Computed values

monoclinic Sc5NbRu8In2 in P2/m / N12 / E_form: -0.42 eV/atom
monoclinic Li2HgSiS3Se in Cc / mBJ (remark: doubtful) / orientationally averaged effective hole mass (harmonic average): 0.868 m0
tetragonal CeIrSn3 in I4mm, on the lattice of CeIrGe3 / DFT (LDA) / net magnetic moment μ: 0.07 Bohr magnetons per atom
ilmenite-type ZnSiO3, +1.2% uniaxial strain along [0001] / DFT-r2SCAN / ΔE vs. the undeformed cell: 1.090 meV atom⁻¹ / uniaxial stress (tension positive): 3.443 GPa
tetragonal Ti2CrZn in P4/mmm / MS-PBEl / average volume per atom: 14.7 Å³/atom
Sr6IrO in P-31m / vdW-DF2 / electronic density of states near the Fermi level (within about 0.2 eV): 0.599 states/eV per atom
MnP-type MoAs in Pnma, +6.75% shear strain between [001] and [010] / DFT-PBEsol / electronic density of states near the Fermi level (within about 0.2 eV): 0.589 states/eV per atom / ΔE vs. the undeformed cell: 15.45 meV atom⁻¹ / stress in shear: 4.401 GPa
cubic AlCo3 in Pm-3m / PET-OMat-S (machine-learned potential) / average volume per atom: 11.4 Å³/atom